First-principles data

According to r²SCAN, Pt5GaBi in P4/mmm has a formation energy per atom of -0.3 eV/atom.
At the r²SCAN+rVV10 level, K2PaNpSe4 in P2/m shows a formation energy per atom of -1.7 eV/atom.
At the r²SCAN+rVV10 level, In4PbBi3 in I4/mcm shows a formation energy per atom of 0.0 eV/atom.
At the r²SCAN level, Sc2RuPd in P4/mmm shows a formation energy per atom of -0.8 eV/atom.
According to r²SCAN, Hf2Co2Cu in Immm has a formation energy per atom of -0.2 eV/atom.
At the r²SCAN+rVV10 level, In4IBrCl2 in P2/m shows a formation energy per atom of -0.7 eV/atom.
According to r²SCAN+rVV10, RbAu3S2 in P-3m1 has a formation energy per atom of -0.5 eV/atom.
According to r²SCAN, Sc2NiAg in P4/mmm has a formation energy per atom of -0.3 eV/atom.
According to r²SCAN, Cu4MnS4 in I-42m has a formation energy per atom of -0.4 eV/atom.
According to r²SCAN, Ni6Zn5Al in P2/m has a formation energy per atom of -0.3 eV/atom.
At the r²SCAN+rVV10 level, Fr2ReI6 in Fm-3m shows a formation energy per atom of -0.9 eV/atom.
At the r²SCAN+rVV10 level, PdS2Cl6 in P-1 shows a formation energy per atom of -0.5 eV/atom.
At the r²SCAN level, RaMoO4 in I41/a shows a formation energy per atom of -2.7 eV/atom.
According to r²SCAN, CaCuIn in P-62m has a formation energy per atom of -0.3 eV/atom.
According to r²SCAN, La2Ru2In in C2/c has a formation energy per atom of -0.4 eV/atom.
According to r²SCAN, Hf5Co2 in C2/c has a formation energy per atom of -0.2 eV/atom.
At the r²SCAN level, CuTiS2 in R3m shows a formation energy per atom of -1.1 eV/atom.
According to r²SCAN, ScZr3Rh12 in P4/mmm has a formation energy per atom of -0.7 eV/atom.
According to r²SCAN, HfNbCu in P4/nmm has a formation energy per atom of -0.1 eV/atom.
At the r²SCAN level, HfSnO4 in I-4m2 shows a formation energy per atom of -2.8 eV/atom.
At the r²SCAN+U level, Ba2FePtO6 in Fm-3m shows a formation energy per atom of -2.0 eV/atom.
According to r²SCAN+rVV10, AsP in P3m1 has a formation energy per atom of 0.1 eV/atom.
According to r²SCAN, Pd8SiP2 in C2/m has a formation energy per atom of -0.5 eV/atom.
At the r²SCAN level, Ca2Au6Sn3 in P-62m shows a formation energy per atom of -0.4 eV/atom.